Computed values

r²SCAN predicts that BaRh₂SnSb (space group P4/nmm, No. 129) has a magnetization M of 0.0 μ_B/atom.

r²SCAN gives Ti₈Ta (space group I4/mmm, No. 139) a magnetization M of 0.0 μ_B/atom.

r²SCAN gives CoPt2Sn4 (space group R-3m) a magnetization M of 0.0 μ_B/atom.

r2SCAN+U predicts that HgCoPuO₆ (space group P3̄1c, No. 163) has a magnetization M of 0.0 μ_B/atom.

r2SCAN+U gives Cs₄U₃Si₄O₁₇ (space group Cm, No. 8) a magnetization M of 0.1 μ_B/atom.

r²SCAN gives ScZrSe₂ (space group Imm2, No. 44) a magnetization M of 0.2 μ_B/atom.

r²SCAN gives Li₃ScCd₄ (space group P4/mmm, No. 123) a magnetization M of 0.1 μ_B/atom.

r²SCAN predicts that TiTa2Nb (space group Fm-3m) has a magnetization M of 0.3 μ_B/atom.

r²SCAN gives ScCo2Ni4 (space group I4/mmm) a magnetization M of 0.8 μ_B/atom.

r²SCAN predicts that Ti₂AgZn (space group P4/mmm, No. 123) has a magnetization M of 0.0 μ_B/atom.

r2SCAN+U gives Ce₅V₂O₁₂ (space group P1, No. 1) a magnetization M of 0.3 μ_B/atom.

r2SCAN+U predicts that CeAgP₄O₁₂ (space group P2₁/c, No. 14) has a magnetization M of 0.1 μ_B/atom.

r²SCAN predicts that Fe₃Pt₄Zn (space group Pmmm, No. 47) has a magnetization M of 0.0 μ_B/atom.

r²SCAN predicts that FeCrN₂ (space group I4̄2d, No. 122) has a magnetization M of 0.5 μ_B/atom.

r²SCAN gives MnVS₃ (space group P2₁/m, No. 11) a magnetization M of 0.0 μ_B/atom.

r²SCAN gives YMn₄S₈ (space group R3̄m, No. 166) a magnetization M of 0.4 μ_B/atom.